Simulation summary

## HgZnSeTe (R3m), neutral mercury on the selenium site, 28 atoms per supercell, pure elements as reference
WC results
remark: doubtful: it includes the strain energy of another functional's geometry
formation energy: 3.47 eV

## ScInSi2O7 (C2), Mg substituting for In, 1 in 4
r2SCAN+D3(BJ)-ATM results
net spin moment of the cell: 1 μB
largest spin moment on one atom: 0.149 μB

## Sc4YN5(100) slab (C2/m), t_film = 9.4 Å
PET-OMat-S (machine-learned potential) results
surface energy: 2.66 J/m²

## Mg2TiSiO6 (R3), neutral titanium vacancy, 40-atom host supercell
r2SCAN results
net spin moment of the cell: 4.002 μB
largest spin moment on one atom: 0.594 μB

## wurtzite magnesium telluride(10-10) slab, t_film = 11.9 Å
r2SCAN results
mean distance to the nearest neighbour: 2.740 Å
distance between the film's outermost nuclei: 9.702 Å
shortest distance between two atoms: 2.666 Å

## Pt2S2SeTe (P3m1), neutral platinum on the selenium site, 24-atom host supercell
r2SCAN+rVV10 results
density of states within about 0.4 eV of the Fermi level: 0.198 states/eV per atom

## alpha-mercury diiodide (P42/nmc), atomically thin sheet, 2 ML
r2SCAN+D3(BJ) results
remark: doubtful
height between the outermost atoms: 9.943 Å

## Pb3GeSn2 (Imm2)
r2SCAN results
density of states within about 0.2 eV of the Fermi level: 0.158 states/eV per atom

## Si7C (P-43m), boron-for-silicon substitution (next to 1 C), 1/28 substitution
PBE+D3(BJ) results
remark: doubtful: it includes the strain energy of another functional's geometry
substitution energy: 0.75 eV

## silicon(IV) oxide (SiO2) (I4/mcm), neutral silicon self-interstitial, 24-atom host supercell
rev-vdW-DF2 results
largest shift of a host atom: 0.845 Å

## Ga3As2Sb(010) slab (Imm2), t_film = 6.2 Å
PBEsol+D3(BJ) results
work function: 4.57 eV

## magnesium metasilicate (MgSiO3) (C2/m), (001) surface plane, t_film = 5.6 Å
r2SCAN results
calculated band gap: 3.60 eV
experiment: bulk MgSiO3 (enstatite, Pbca): band gap = 8.8 eV (300 K, normal-incidence specular reflectance)

## In2GaTe3 (P-3m1), tin-for-gallium substitution, 1/4 substitution
PBE results
lattice constant a: 4.402 Å
mean distance from the doped site to its 6 nearest neighbours: 3.135 Å
change in volume per atom: 1.837 %

## CoAuCuIn (F-43m)
MACE-MPA-0 (machine-learned potential) results
volume: 15.4 Å³ per atom

## V2CO(11-20) slab (R-3m), t_film = 4.4 Å
LDA results
mean distance to the nearest neighbour: 1.956 Å
distance between the film's outermost nuclei: 3.028 Å
shortest distance between two atoms: 1.922 Å

## wurtzite cadmium(II) selenide(10-10) slab, t_film = 3.8 Å
HSE06 results
calculated smallest direct gap: 2.621 eV
experiment: bulk CdSe (P63mc): band gap = 1.75 eV (298 K)

## KNaPb7 (P3m1)
PBE results
volume: 35.9 Å³ per atom

## TiSi3O8 (P3m1)
r2SCAN results
formation energy: -3.02 eV per atom

## indium metal (In) (I4/mmm), (001) surface plane, t_film = 6.8 Å
WC+SOC results
calculated band gap: 0.00 eV
experiment: bulk In (I4/mmm): band gap = 0 eV (a metal, no gap)

## SiMoN2H4 (Amm2), atomically thin sheet, 1-layer-thick film
rev-vdW-DF2 results
calculated band gap: 1.79 eV

## RhAl3 (Pm-3m)
PBEsol results
lattice constant a: 3.843 Å

## 4H-Ge (P63/mmc)
RPBE results
calculated gap between filled and empty levels: 0.000 eV

## Zr2Ti3N5(001) slab (C2/m), t_film = 19.5 Å
PBEsol results
mean distance to the nearest neighbour: 2.087 Å
distance between the film's outermost nuclei: 18.47 Å
shortest distance between two atoms: 1.946 Å

## TiMoSe4 (Pmma), sheet, 4 layers
PBE+D3(BJ) results
mean distance to the nearest neighbour: 2.530 Å
height between the outermost atoms: 22.12 Å
mean spacing of the layers: 6.257 Å